DFT results

When a surface Co atom (bonded to 7 Si, and to O of the adsorbate; 0.6 Å below the adsorbate-free surface's top heavy atom) beside reacted H2O2 (split into OH (on Si) and OH (on Co and Si)) on pristine CoSi<sub>2</sub>(111) terminated by a complete Si–Co–Si triple layer (adsorbed at an areal density of 0.91/nm²) is calculated with r²SCAN+rVV10 (remark: other products may be lower), the min. Co-Si bond distance is 2.28 Å, the longest Co-Si bond distance is 2.36 Å and the Co(surface)-O(adsorbate) bond distance is 2.11 Å. We ran rev-vdW-DF2 on Ir(CH<sub>2</sub>CHCH<sub>2</sub>)<sub>3</sub> adsorbed on the Ir (111) facet and found that its ΔE<sub>ZPE</sub> upon adsorption is -0.06 eV, its q<sub>Bader</sub>(ads) is 0.18 e, its ΔWF on adsorption, 1.61 nm² per adsorbate is -1.54 eV and its maximum harmonic vibrational wavenumber of the adsorbate is 3108 cm⁻¹. When interstitial H at the asymmetric 70° grain boundary (10 -6 -4 1)/(8 -6 -2 -9) in hcp Ru (site ranked 3 of 112 from the most stable by a learned potential, 0.99 solute atoms per nm²) is calculated with r2SCAN (remark: not checked against measurements), the E<sub>seg</sub> relative to the most stable site in bulk Ru (negative if bound) is -0.36 eV. When AlH(CH<sub>3</sub>)<sub>2</sub>* → Al(CH<sub>3</sub>)<sub>2</sub>* + H* on Al-terminated θ-CuAl<sub>2</sub>(001) with 21.9 Cu/nm² preadsorbed (surface cell area 1.46 nm²) is calculated with rev-vdW-DF2 (remark: this method missed its lab check on clean surfaces' barriers; the layer has a lower arrangement that the search missed; the barrier may be too high, as the path starts above the reactants' lowest state; the surface itself rearranges; counts from the reactant's rearranged layer; the layer is metastable; the top lies below the separated reactants or products), the transition-state level on the energy profile, with the gas-phase reactant as zero is -2.01 eV and the change in apparent activation energy relative to the clean surface, both measured from the gas phase is -0.92 eV.